First-principles data

LaCo2As2 [I4/mmm] was studied in GGA-PBEsol, where its bulk modulus B equals 111 GPa. Y3InN2 [P63/mmc] was studied in r²SCAN, where its net magnetization equals 0.00 Bohr magnetons per atom.